Formula & Space group & System & Method & Remark & Result \\
\hline
KNaLaTaO$_{5}$ & #129 & substitutional Mo impurity at the Ta site (Mo$_{\mathrm{Ta}}$), 1/4 substitution & LDA+U & - & net spin moment of the cell 1.001 μB; largest spin moment on one atom 0.873 μB \\
Nb5Mo4Co & P4/mmm & (110) surface, 6.8 Å film & HSE & - & net moment 0.1 μB/atom \\
MgCd$_{3}$Se$_{4}$ & #215 & substitutional Sb impurity at the Se site (Sb$_{\mathrm{Se}}$), 1/16 substitution & r²SCAN-L & doubtful: it includes the strain energy of another functional's geometry & substitution energy 2.7 eV \\
SrSbS2I & P21/m & (110) surface, 8.4 Å film & GGA-PBEsol & - & ionization energy 5.9 eV \\
Mg$_{2}$IrSi$_{2}$ & #127 & neutral interstitial Ir (Ir$_{\mathrm{i}}$), 40 atoms/cell & HSE & - & density of states within about 0.4 eV of the Fermi level 0.156 states/eV per atom \\
Mn2VS4 & C2/m & (001) surface, 10.4 Å film & r²SCAN & - & work function 5.2 eV \\
PtSe & P63/mmc & - & mBEEF & - & density of states within about 0.4 eV of the Fermi level 0.523 states/eV per atom \\
TiSn$_{4}$S$_{2}$Se$_{8}$ & #156 & neutral S on the Se site (S$_{\mathrm{Se}}$) (site 2 of 8), pure-element reservoirs, 60-atom supercell & r²SCAN+rVV10 & doubtful: it includes the strain energy of another functional's geometry & defect formation energy -0.2 eV \\